{"formula": "Be₃Zn₃Se₃TeS₂", "sg": "P31m, #157", "xc": "PBEsol", "harmonic mean of the directional hole effective masses [m0]": 0.446, "GH [GPa]": 37.73, "modulus of elasticity (Hill average) [GPa]": 96.31, "ω_max(Γ) of the simulation cell [1/cm]": 532.9, "νH": 0.276, "vL (polycrystal) [km s⁻¹]": 5.122}
{"formula": "ordered Sn₀.₇₅Si₀.₂₅S₂", "case": "sheet", "xc": "PBEsol", "calculated widest band gap in the vicinity of the Fermi level [eV]": 1.138, "calculated energy gap between occupied and unoccupied states [eV]": 1.138}
{"formula": "Fe₂NiPt₅", "sg": "I4/mmm, #139", "xc": "PET-OMat-S (machine-learned potential)", "GH [GPa]": 92.90, "modulus of elasticity (Hill average) [GPa]": 232.8, "ω_max(Γ) of the simulation cell [1/cm]": 216.1, "energy of mixing ΔE_mix (reference states: FeNi₃ and FePt₃, both in space group Pm-3m) [meV/atom]": -16.60, "νH": 0.253, "vL (polycrystal) [km s⁻¹]": 4.114}
{"formula": "ZrSnS₄", "sg": "P2/m, #10", "case": "sheet, 3 layers", "xc": "optB88-vdW", "remark": "doubtful: the gap is so narrow that the bands may be crossed or inverted", "calculated bandgap [eV]": 0.05}
{"formula": "Ag₃In", "sg": "Cmmm, #65", "case": "platinum replacing silver (Pt_Ag) (site 2 of 2), under +0.5% of biaxial strain in the (110) plane, 1 in 24", "xc": "optB88-vdW", "remark": "doubtful: it includes the strain energy of another functional's geometry", "energy of substitution [eV]": -0.49}
{"formula": "CrAlB₃", "sg": "Cm, #8", "xc": "PBEsol", "DOS near EF (about ±0.4 eV) [states/eV per atom]": 0.248}
{"formula": "LaYTa₂O₈", "sg": "C2, #5", "case": "zirconium replacing yttrium (Zr_Y), 1 in 4", "xc": "PBE", "net spin magnetic moment per cell [μB]": 1, "largest local spin magnetic moment μ_spin [μB]": 0.296}
{"formula": "RhCo₂NiAl₄", "sg": "P4/mmm, #123", "xc": "PBE", "magnetic moment [Bohr magnetons per atom]": 0.11}
{"formula": "Hf₂SnS₃Se₃", "sg": "Cm, #8", "case": "sheet, 1 layer", "xc": "PBE0@PBE", "electron affinity [eV]": 4.84}
{"formula": "Sb2Se2Te", "sg": "R-3m", "xc": "PBE+D3(BJ)", "cell length a [angstrom]": 4.103, "c-axis length [angstrom]": 28.53, "density [g/cc]": 6.336, "mean NN distance [angstrom]": 2.876, "average layer spacing d_avg [angstrom]": 9.511, "experiment": "a = 4.105 Å (tetradymite type)"}
{"formula": "ordered Ba₀.₇₅Sr₀.₂₅", "sg": "Fm-3m, #225", "xc": "revPBE", "compression modulus [GPa]": 20}
{"formula": "GaAl₅N₃P₃", "sg": "Cm, #8", "case": "scandium replacing aluminum (Sc_Al) (site 1 of 5), 1 in 15", "xc": "r²SCAN0", "calculated widest band gap in the vicinity of the Fermi level [eV]": 1.954, "calculated energy gap between occupied and unoccupied states [eV]": 1.954}